{"compound": "self-supporting (100)-cut sheet of tetragonal anatase (I41/amd) TiO₂ made up of 8 layers of cations", "system": "double-sided adsorption, 2 H₂O per side per (2×1) cell of 72 Å²", "method": "r2SCAN+rVV10", "remark": "not checked against measurements", "effective coordination number (ECN) in cation layer 1 from the surface, top and bottom averaged": 5.0, "effective coordination number (ECN) in cation layer 2 from the surface, top and bottom averaged": 5.8, "effective coordination number (ECN) in cation layer 3 from the surface, top and bottom averaged": 5.9, "effective coordination number (ECN) in cation layer 4 from the surface, top and bottom averaged": 5.9}
{"compound": "a free-standing (110) film of 3 cation layers cut from zinc blende (F-43m) GaN", "system": "indexed on a 4.5 × 4.5 × 4.5 Å cell, bare", "method": "r2SCAN+rVV10", "remark": "not checked against measurements", "effective coordination number (ECN) in cation layer 1 from the surface, top and bottom averaged": 2.9, "effective coordination number (ECN) in cation layer 2 from the surface, top and bottom averaged": 4.0}
{"compound": "a free-standing (111) film of 2 cation layers cut from polar orthorhombic (Pca21) ZrO2", "system": "polar axis c, in-plane lattice relaxed, with areas as cut, bare, faces named by its polarization as cut", "method": "r2SCAN+rVV10", "remark": "not checked against measurements; the film left that phase as it relaxed, and what it became depends on the search", "CN_eff (cation layer 1 from the polarization's positive face)": 6.7, "CN_eff (cation layer 2 from the polarization's positive face)": 6.6}
{"compound": "(0001)-cut slab of B4 (wurtzite, P63mc) ZnO with 6 cationic layers and vacuum on both sides", "system": "(2×2) surface cell, NH₂⁻ on the positive face and H⁺ on the negative face, 2 of each added per 36 Å²", "method": "r2SCAN+rVV10", "remark": "not checked against measurements", "CN_eff (cation layer 1 from the polarization's positive face)": 4.0, "CN_eff (cation layer 2 from the polarization's positive face)": 4.0, "CN_eff (cation layer 3 from the polarization's positive face)": 4.0, "CN_eff (cation layer 4 from the polarization's positive face)": 4.0, "CN_eff (cation layer 5 from the polarization's positive face)": 4.0, "CN_eff (cation layer 6 from the polarization's positive face)": 3.8}
{"compound": "vacuum-separated Hf₀.₅Zr₀.₅O₂ (111) slab containing 3 cation layers and constructed from the monoclinic structure (space group P21/c)", "system": "49 Å² in-plane cell with alternate Hf and Zr layers, 4 O replaced by 4 × 2 F at each of the two surfaces", "method": "r2SCAN+rVV10", "remark": "not checked against measurements", "effective coordination number (ECN) in cation layer 1 from the surface, top and bottom averaged": 6.25, "effective coordination number (ECN) in cation layer 2 from the surface, top and bottom averaged": 6.7}
{"compound": "free-standing (10-11) film of 3 cation layers cut from hexagonal (P-3m1) La2O3", "system": "indices based on a 3.9 × 3.9 × 6.1 Å unit cell, bare surfaces", "method": "r2SCAN+rVV10", "remark": "not checked against measurements; the film left that phase as it relaxed, and what it became depends on the search", "effective coordination number in cation layer 1, counted from the surface with the higher vacuum level": 5.4, "effective coordination number in cation layer 2, counted from the surface with the higher vacuum level": 6.4, "effective coordination number in cation layer 3, counted from the surface with the higher vacuum level": 4.3}
{"compound": "(0001)-cut slab of B4 (wurtzite, P63mc) AlN with 2 cationic layers and vacuum on both sides", "system": "3 each of F⁻ and H⁺ adsorbed on the positive and negative surfaces, respectively, per 2×2 cell of 33 Å²", "method": "r2SCAN+rVV10", "remark": "not checked against measurements", "CN_eff (cation layer 1 from the polarization's positive face)": 3.8, "CN_eff (cation layer 2 from the polarization's positive face)": 3.9}
{"compound": "a free-standing (111) film of 2 cation layers cut from polar orthorhombic (Pca21) HfO2", "system": "polar axis c, in-plane lattice relaxed, with areas as cut, bare, faces named by its polarization as cut", "method": "r2SCAN+rVV10", "remark": "not checked against measurements; the film left that phase as it relaxed, and what it became depends on the search", "CN_eff (cation layer 1 from the polarization's positive face)": 6.6, "CN_eff (cation layer 2 from the polarization's positive face)": 6.6}
{"compound": "free-standing α-Ga₂O₃ in the corundum structure (R-3c, (01-12) slab, thickness = 14 cation layers)", "system": "indices based on a 5.0 × 5.0 × 13.4 Å unit cell, bare surfaces", "method": "r2SCAN+rVV10", "remark": "not checked against measurements", "effective coordination number (ECN) in cation layer 1 from the surface, top and bottom averaged": 4.7, "effective coordination number (ECN) in cation layer 2 from the surface, top and bottom averaged": 5.75, "effective coordination number (ECN) in cation layer 3 from the surface, top and bottom averaged": 5.7, "effective coordination number (ECN) in cation layer 4 from the surface, top and bottom averaged": 5.7, "effective coordination number (ECN) in cation layer 5 from the surface, top and bottom averaged": 5.75, "effective coordination number (ECN) in cation layer 6 from the surface, top and bottom averaged": 5.7}
{"compound": "a free-standing (110) film of 4 cation layers cut from α-PbO2-type (Pbcn) GeO2", "system": "indexed on a 4.3 × 5.3 × 4.8 Å cell, bare", "method": "r2SCAN+rVV10", "remark": "not checked against measurements", "effective coordination number (ECN) in cation layer 1 from the surface, top and bottom averaged": 5.4, "effective coordination number (ECN) in cation layer 2 from the surface, top and bottom averaged": 5.9}